{"compound": "self-supporting (112)-cut sheet of tetragonal anatase (I41/amd) TiO2 made up of 6 layers of cations", "system": "4 H2O adsorbed on each surface per 29 Å² cell", "method": "HSE06 on r²SCAN+rVV10 geometries", "remark": "the same calculation in r2SCAN+rVV10 missed its lab check", "surface energy (mean of both faces, relative to the crystal and free H2O at 0 K) [J/m²]": -0.68, "energy change from the bare film (per H2O taken up, negative if favorable) [eV]": -0.708}
{"compound": "magnesium-doped InAs (F-43m) with a dopant concentration of 5.6×10²⁰ atoms/cm³ (3.12% of the indium replaced)", "system": "periodic doping, neutral charge state, lattice vectors held at pristine r2SCAN+rVV10 values, SOC off", "method": "TASK on r²SCAN geometries", "remark": "not checked against measurements", "Fermi level below the valence band edge [eV]": 0.180, "Fermi level below the conduction band edge [eV]": 0.921}
{"compound": "Pt", "space_group": "Fm-3m", "system": "freestanding 0.42 nm thick membrane with (110) surface orientation, made, 3 monolayers, 300 K, transport along [1-10]", "method": "r²SCAN on rescaled PBEsol geometries", "remark": "not checked against measurements", "ballistic conductance per width [G₀/nm]": 8.86, "ballistic conductance per cross-sectional area [×10¹⁵ S/m²]": 1.64, "ratio to the bulk's ballistic conductance per area": 0.807, "ratio to the bulk's conductivity (at the same constant relaxation time)": 0.944, "share of the ballistic conductance in the majority spin channel [%]": 45}
{"compound": "CH3CH(CH3)NCHCHNC(CH2)CH3(ads) → CH3CH(CH3)NCHCNC(CH2)CH3(ads) + H(ads) on Ni-terminated δ-Ni2Si(100) (axes b < a < c)", "method": "rev-vdW-DF2", "C-H distance in the transition state (breaking bond) [Å]": 1.50, "magnitude of the transition state's imaginary frequency (rigid slab) [cm-1]": 733, "net Bader charge on the adsorbate in the transition state [e]": -0.32, "zero-point correction to the forward barrier [eV]": -0.16}
{"compound": "wurtzite GaN", "space_group": "P63mc", "system": "vacancy of N, net spin 0 μB at charge +3 and 1 μB at charge +2", "method": "HISS", "remark": "one charge is never the lowest (negative U); from an extrapolated curve; such barriers missed their lab check, and real ones can be far lower", "classical capture barrier from the configuration-coordinate curves (electron capture at charge +3) [eV]": 1.24}
{"compound": "the gas-phase dissociation ReMe → Re + CH3", "method": "PBE0-D3(BJ)//ωB97X-D3(BJ)", "remark": "not checked against measurements", "bond dissociation energy at 0 K [eV]": 2.19}
{"compound": "SiCl4* → SiCl3* + Cl* on C49 TiSi2(021) (Si-terminated, a < c < b setting)", "method": "optB88-vdW//rev-vdW-DF2", "remark": "the same calculation in rev-vdW-DF2 missed its lab check; DFT didn't follow the whole path", "activation barrier from the adsorbed reactant [eV]": 0.56, "energy of the transition state relative to the gas-phase reactant [eV]": 0.10}
{"compound": "regular O site near the interface between amorphous InGa3Zn2O8 and amorphous Al2O3 on top of it", "system": "3.9 Å into the amorphous InGa3Zn2O8 from interface 2, total charge +1, reaction: O-H → H on another O, sought towards the channel's middle", "method": "DFT (r2SCAN)", "remark": "one path at one site in one model; only H's modes are counted; not checked against measurements", "zero-point correction to the forward barrier (with hydrogen) [eV]": -0.152, "zero-point correction to the forward barrier (with deuterium) [eV]": -0.108, "zero-point correction to the reverse barrier (with hydrogen) [eV]": -0.123, "zero-point correction to the reverse barrier (with deuterium) [eV]": -0.087, "zero-point correction to the reaction energy (with hydrogen) [eV]": -0.029, "zero-point correction to the reaction energy (with deuterium) [eV]": -0.020}
{"compound": "NH2/NH-terminated amorphous Si3N4 (4.3 NH2/nm², 4.3 NH/nm²)", "system": "MoCl5 adsorbed on a full inhibitor layer of butylamine (bound by BuNH2 → C4H11N*; 1.7 per nm²), less one molecule per cell,, at a gas pressure of 10 Pa, in a 1.16 nm² simulation cell", "method": "transition-state theory on HSE06-D3(BJ)//r²SCAN+rVV10", "remark": "not checked against measurements; a better pose may have been missed; one patch of a glass that a learned potential made; the slab has a lower form; with estimated vibrations", "log10 of the equilibrium fractional coverage by the intact molecule, ignoring reactions (400 °C)": -1.2}
{"compound": "aqueous conversion of [Y(C2O4)(H2O)7]⁺ (tricapped trigonal prismatic, singlet, ligand bound by 2 carboxyl O) to [Y(C2O4)(H2O)5]⁺ (capped trigonal prismatic, singlet, ligand bound by 2 carboxyl O)", "system": "balanced by liquid water; ligand, in any protonation state: oxalate", "method": "LC-ωPBE-D3(BJ)/SMD//B3LYP-D4 with no outer waters", "remark": "not checked against measurements", "standard Gibbs energy change at 25 °C [kJ/mol]": -25.3}
{"compound": "gaseous Ni(OMe)2", "system": "name: dimethoxonickel", "method": "ωB97M-V//ωB97X-D3(BJ)", "remark": "the singlet is spin-contaminated, so the true gap is probably about twice this", "electronic energy of the singlet relative to the triplet [eV]": 0.55}
{"compound": "W", "space_group": "Im-3m", "system": "impurity-diffusion jump of one antimony atom into a neighboring tungsten vacancy, jump vector (0.5, 0.5, 0.5) in fractional coordinates, jump length 2.74 Å", "method": "RPBE + a wind-force scattering model", "remark": "the same calculation in r2SCAN missed its lab check; its sign is often wrong in transition metals", "electron-wind coefficient K, the wind's effective charge times the resistivity (negative if pushed along the electron flow) (current along the jump) [μΩ cm]": 61}
{"compound": "monoclinic Ga2O3", "system": "Ni-for-Ga substitution (Ni_Ga), charge -1, spin 1, on the Ga site with 6 O at a mean 2.00 Å, about Cs symmetry, nucleus: Ni with 6 O at 2.01 to 2.14 Å, part of the defect and with the most spin", "method": "DD-PBE0 on HSE06 geometries", "remark": "transition-metal guests' couplings missed their lab check; the orbital term is left out, and may be large", "axial ⁶¹Ni hyperfine coupling b (A∥ = a + 2b) [MHz]": 3.95}
{"compound": "the gas-phase dissociation MoF(OH) → MoF + OH", "method": "r²SCAN-D4//ωB97X-D3(BJ)", "remark": "not checked against measurements", "bond dissociation energy at 0 K [eV]": 4.11}
{"compound": "Al0.67Sc0.33N:B (8.33 cat%), layered hexagonal structure with the layers fixed flat", "system": "on a wurtzite-phase (0001) template at +3% epitaxial strain, single quasirandom Al28Sc16B4N48 supercell", "method": "DFT (PBEsol)", "remark": "not checked against measurements", "energy relative to the wurtzite film [meV per formula unit]": 92.7}
{"compound": "bixbyite In2O3", "space_group": "Ia-3", "system": "Fe on In's site, on the In site with 6 O neighbours at a mean 2.19 Å, net spin 4 μB at charge +1 and 5 μB at charge 0", "method": "hybrid DFT (HSE06)", "remark": "such energies were too low in their lab check", "vertical emission energy if radiative (electron capture at charge +1) [eV]": 0.78}
{"compound": "Zn2SiO4 in non-crystalline form", "system": "reaction Si-O + H2O → Si-OH + H-O of one molecule with one Si-O bond, at a representative 1.62 Å Si–O bond, with the attacked Si coordinated by 4 O, and the leaving O by 1 Si and 2 Zn at 120° and 141° to that bond", "method": "r²SCAN+rVV10", "remark": "this method missed its lab check on reaction energies; a learned potential made the glass; other bonds change too; the search is unsure in glasses with a metal; the attacked bond doesn't fully break", "free energy of reaction (each gas at 1 bar, 25 °C) [eV]": 0.82, "free energy of reaction (each gas at 1 bar, 400 °C) [eV]": 1.46, "free energy of reaction (each gas at 1 bar, 900 °C) [eV]": 2.28}
{"compound": "I atom transfer from adsorbed SiCl3I to the Si-terminated CoSi2(111) surface, leaving SiCl3*", "method": "harmonic transition-state theory on RPBE//rev-vdW-DF2", "log10 of the backward rate constant in s⁻¹ (300 °C, per site at unit coverages)": -1.6, "log10 of the reaction probability per collision from the gas (300 °C)": -13.2}
{"compound": "NiAl", "space_group": "Pm-3m", "system": "Fe-for-Al substitution (Fe_Al)", "method": "RPBE", "remark": "not checked against measurements", "formation energy relative to that of Fe's most stable site (extreme Ni-rich limit, where a native defect costs no energy) [eV]": 0.00, "formation energy relative to that of Fe's most stable site (extreme Al-rich limit, where a native defect costs no energy) [eV]": 1.44, "formation energy relative to that of Fe's most stable site (chemical potentials midway between their two extremes) [eV]": 0.53}
{"compound": "4-formula-unit SrTiO3 perovskite supercell with 1 Hf substituted for Ti", "system": "(111) epitaxial film at a biaxial misfit strain of -2%, P1 phase", "method": "r²SCAN+rVV10", "remark": "not checked against measurements; for one orientation of the dopants", "largest displacement of O from its ideal site [Å]": 0.40}
{"compound": "3R-MoS2", "space_group": "R3m", "system": "P on Mo's site", "method": "DD-RSH-CAM", "remark": "this method missed its lab check", "highest stable charge [e]": 0.00, "lowest stable charge [e]": -1}
{"compound": "gaseous SiBr(OMe)2", "system": "name: bromodimethoxosilicon", "method": "r²SCAN-D4//ωB97X-D3(BJ)", "remark": "not checked against measurements", "vertical ionization energy [eV]": 8.04, "adiabatic ionization energy [eV]": 6.76, "vertical electron affinity [eV]": 0.93, "adiabatic electron affinity [eV]": 1.97, "anion vertical detachment energy [eV]": 2.86}
{"compound": "interstitial N at the metastable form of the coincidence interface of Si-terminated NiSi2(111) with N-terminated TiN(111)", "system": "1 solute per 0.88 nm², 7:12 surface unit cell match, twist angle 10.9°, TiN strain -2.8% and -2.8%", "method": "DFT (r2SCAN)", "remark": "not checked against measurements; an idealized interface, with no sites tried inside the TiN; the clean interface may be only metastable; the conductor would break within itself first; the fracture surfaces are metastable", "free-surface segregation energy from an interstitial site in bulk NiSi2 (negative if bound) (solute on the TiN fracture surface) [eV]": -1.18}
{"compound": "clean W(110) compared with amorphous SiO2 with an OH density of 4.1 nm⁻²", "system": "initial uptake of tetrakis(dimethylamido)zirconium after the inhibitor aniline (100 Pa; a full layer wherever it stays), precursor supplied at 10 Pa", "method": "transition-state theory on optB88-vdW//r²SCAN+rVV10 (no better than guessing on published processes)", "remark": "r2SCAN+rVV10 missed its lab check on sticking probabilities; first steps on ideal surfaces, not a film's selectivity; one patch of a glass that a learned potential made; the slab has a lower form; this approach missed its lab check on selectivity; uptake on SiO2 may be too high; uptake on W(110) is rough", "log10 of the uptake rate on W(110) over that on SiO2 (150 °C)": -4.1, "log10 of the uptake rate on W(110) over that on SiO2 (250 °C)": -5.5, "log10 of the uptake rate on W(110) over that on SiO2 (350 °C)": -6.3}
{"compound": "V2N", "space_group": "P-31m", "system": "H_i migration, tunneling neglected, fastest direction, which lies in the (001) plane, at 1 bar H2, assuming a dilute solution and no compound formation", "method": "r²SCAN + harmonic transition-state theory", "remark": "not checked against measurements; reaching this path from the most stable site may cost more", "log10 of the permeability in atoms/(m s) (100 °C)": 9.9, "log10 of the permeability in atoms/(m s) (400 °C)": 13.8, "log10 of the permeability in atoms/(m s) (800 °C)": 15.7}
{"compound": "CoH(PF3)2 adsorbed on Al/Co-terminated CoAl(110)", "method": "RPBE//rev-vdW-DF2", "remark": "the same calculation in rev-vdW-DF2 missed its lab check; some starts fell apart, so it may be short-lived", "formation energy (against Co(s), HF(g), PH3(g) and H2(g)) [eV]": -3.26}
{"compound": "adsorbate-free Si(100) with buckled Si-Si dimers in a p(2×2) arrangement", "system": "Cl atom (bonded to Si of the surface) of reacted SiHCl3 (split into Cl2HSi (on Si) and Cl (on Si)), surface coverage 0.85 nm⁻²", "method": "HSE06 ΔSCF on r²SCAN+rVV10 geometries", "remark": "not checked against measurements; other products may be lower", "core-level Cl 2p3/2 binding-energy shift (relative to Cl bonded to Si in gaseous SiHCl3) [eV]": -2.60}
{"compound": "ZrSiO4", "space_group": "I4_1/amd", "system": "P-for-Zr substitution (P_Zr)", "method": "G0W0@r²SCAN + r²SCAN relaxation energies", "remark": "a charge may not be stable; an unsure finite-size correction; the carriers may be the host's own; the host's gap may be too narrow; not converged with the cell's size; not checked against measurements", "transition level above valence band (-2/-3) [eV]": 6.54}
{"compound": "initially bare a-InGaZnO4 with 12.0 HF adsorbed per nm²", "system": "removal of one surface atom as ZnF2(g), surface area of 1.16 nm² per cell", "method": "rev-vdW-DF2//r²SCAN+rVV10", "remark": "not checked against measurements; a rebuilt layer, which a real surface needn't reach; an upper bound; one patch of a glass that a learned potential made", "removal energy (at the easiest site found, with any ligands taken from the surface) [eV]": 2.85}
{"compound": "interfacial H in the Ru(0001)/N-TiN(111) coincidence interface (N-terminated TiN)", "system": "lowest-energy interstitial site, 1 solute per 1.01 nm², 16:13 surface-cell coincidence, twist 13.9°, TiN strain 0.3% and 0.3%", "method": "DFT (r2SCAN)", "remark": "not checked against measurements; an idealized interface, with no sites tried inside the TiN", "segregation energy from an interstitial site in bulk Ru (negative if bound) [eV]": 0.09}
{"compound": "monoclinic ZrO2", "space_group": "P2_1/c", "system": "N-for-O substitution (N_O), minimum-energy configuration at every charge state", "method": "DD-r²SCAN", "remark": "not checked against measurements", "lowest principal value of the elastic dipole (positive if it expands the crystal) (charge -1, Fermi level at the valence band top) [eV]": 1.5, "middle principal value of the elastic dipole (positive if it expands the crystal) (charge -1, Fermi level at the valence band top) [eV]": 1.9, "highest principal value of the elastic dipole (positive if it expands the crystal) (charge -1, Fermi level at the valence band top) [eV]": 6.6}
{"compound": "amorphous In-Ga-Zn oxide (In:Ga:Zn = 4:1:1)", "system": "O atom (bonded to 4 In; 3.07 Å from the defect) at an O vacancy holding one H (charge -1; as H on metal; the missing O was bonded to 1 In and 2 Ga; nearest metals Zn at 1.7 Å, In at 1.8 Å, In at 2.3 Å, In at 2.4 Å and Ga at 3.5 Å)", "method": "LAK on r²SCAN geometries", "remark": "such values missed their lab check; a learned potential made the glass; metals trap two of the electrons, and in HSE06 such forms are almost never as stable as charge +1", "quadrupole coupling C_Q of ¹⁷O [MHz]": -1.83}